Computed values

Calculations on tetragonal intermetallic Ca₆ZnGa in I4/mmm, no. 139 with DFT-HSE06 yield a theoretical band gap of 0.00 eV. Calculations on ScHfCoZn in P4mm with PBEsol+DMFT yield a theoretical band gap of 0.00 eV. With MS-PBEl, we obtain for orthorhombic Sn₂Cd₂As₃P in Fmm2, no. 42 a theoretical band gap of 0.00 eV. Calculations on the (10-10) surface of Y3NiZn2Al3 in P-62m (6.0 Å film) with HISS yield a theoretical band gap of 0.00 eV. Calculations on monoclinic Cs₂PbBr₄ (cesium lead bromide) in C2/m, no. 12 with TASK yield a theoretical band gap of 4.34 eV. Calculations on a (100)-oriented surface of tetragonal Mg₂AgAlS₄ (magnesium silver aluminum sulfide) in I4̄2m, no. 121 (11.3 Å thick film) with DFT-PBEsol yield a theoretical band gap of 1.61 eV. With DFT-r2SCAN, we obtain for a (010)-oriented surface of orthorhombic Ti₂CoNiSi₂ (titanium cobalt nickel silicide) in Pmc2₁, no. 26 (20.7 Å thick film) a theoretical band gap of 0.00 eV. With DFT-r2SCAN, we obtain for a (001) slab of InI₂ (indium iodide) (thickness t ≈ 11 Å) a theoretical band gap of 2.23 eV. Calculations on a (110)-oriented surface of orthorhombic BiAgSF₂ in Cmcm, no. 63 (11.0 Å thick film) with HSE03 (remark: doubtful: the cells may differ in a second way, such as a distortion that only some of them made, so their differences needn't come from the stated change) yield a theoretical band gap of 3.57 eV. With HISS, we obtain for a (110)-oriented surface of cubic intermetallic ThIrBi in F4̄3m, no. 216 (4.8 Å thick film) a theoretical band gap of 0.82 eV. Calculations on monoclinic Y₂In₄O₉ (yttrium indium oxide) in Cm, no. 8 with r2SCAN+rVV10 yield a theoretical band gap of 2.13 eV. With DFT-HSE06, we obtain for the (110) surface of YScRhPt in P4mm (9.4 Å film) a theoretical band gap of 0.00 eV. With HSE06+D3(BJ), we obtain for trigonal Ti₃Se₅Te in P31m, no. 157 a theoretical band gap of 0.00 eV. Calculations on monoclinic intermetallic Mg₁₀Ag₁₂CdPb in C2/m, no. 12 with DFT-HSE06 yield a theoretical band gap of 0.00 eV. Calculations on a (110)-oriented surface of tetragonal Nb₂Ti₂CN₃ in P4mm, no. 99 (4.3 Å thick film) with r2SCAN+rVV10 yield a theoretical band gap of 0.00 eV. Calculations on LaSc2Al3 in P4/mmm with HSE12s+SOC yield a theoretical band gap of 0.00 eV.